Computed values

With r²SCAN, we obtain for Mg2ScAg in P4mm a density of 4.013 g cm⁻³, a ⟨d_NN⟩ of 2.946 Å, a lattice parameter along the a axis of 3.442 Å, a c of 7.035 Å and an Ag-site bond length averaged over the 8 nearest neighbours of 2.911 Å.
With HSE06, we obtain for SnSr4S5 in R-3m a density of 3.864 g cm⁻³, a ⟨d_NN⟩ of 2.998 Å, a lattice parameter along the a axis of 4.246 Å, a c of 51.98 Å and a S-site bond length averaged over the 6 nearest neighbours of 3.002 Å.